[DFT-r2SCAN] orthorhombic LaRuGeSi2 [Fmm2]: DOS near EF (about ±0.4 eV) = 0.363 states/eV per atom
[PET-MAD-S 1.6 (machine-learned potential)] Ca2ThS4 [Cmmm]: volume per atom = 28 Å^3/atom
[GFN1-xTB (tight binding)] trigonal Ge5Si2C [P3m1], [11-20] axis strained uniaxially by +1.5% (remark: without LO-TO splitting): maximum zone-center phonon frequency (no LO-TO splitting) = 700 cm^-1
[DFT-HSE06] BeMgSi2As4 [I-42m]: calculated minimum vertical band gap = 1.232 eV, hole eff. mass (directional harmonic avg.) = 0.264 mₑ
[DFT-r2SCAN] monoclinic Sr2N2Cl [C2/c], -1% isotropic strain within the (001) plane: volume per atom = 20 Å^3/atom
[BEEF-vdW] triclinic CuHg2AlTeS3 [P1]: calculated minimum vertical band gap = 0.241 eV
[DFT-r2SCAN] Ni3Sn-type La3Al [P6_3/mmc]: DOS near EF (about ±0.2 eV) = 1.074 states/eV per atom
[DFT-r2SCAN] tetragonal yttrium cobalt phosphide (YCo2P2) [I4/mmm] (remark: without LO-TO splitting): maximum zone-center phonon frequency (no LO-TO splitting) = 383 cm^-1
[r2SCAN+SOC] La2CuSi [Pmmm]: DOS near EF (about ±0.2 eV) = 0.666 states/eV per atom
[vdW-DF3-opt2] tetragonal BaCa2PSb [P4mm]: calculated minimum vertical band gap = 1.653 eV
[SCAN] orthorhombic strontium calcium iridium germanide (SrCaIr4Ge4) [Cmmm], +1% isotropic strain within the (001) plane: DOS near EF (about ±0.2 eV) = 0.245 states/eV per atom, E(ε) − E(0) = 2.795 meV atom⁻¹, average in-plane normal stress (+ tensile, − compressive) = 2.458 GPa
[DFT-PBEsol] trigonal calcium metatantalate [P-31m]: Debye temperature from elastic constants = 387.0 K
[HSE06+BSE] Ba2YSbO6 [R-3], on the lattice of Ba2BiSbO6: electron–hole binding energy of the lowest direct excitonic state = 0.707 eV, n(589 nm) with excitonic effects = 2.048
[DFT-PBEsol] trigonal Ta2CB [P-3m1]: ρ(300 K) = 69 uOhm cm
[DFT-PBEsol] orthorhombic Ga5N2P3 [Imm2]: isotropic aggregate VS = 3.634 km s⁻¹, Debye temperature from elastic constants = 475.0 K
[DFT-HSE06] tetragonal barium yttrium silver oxide (Ba2YAgO4) [P4/mmm]: calculated bandgap energy = 3.2 eV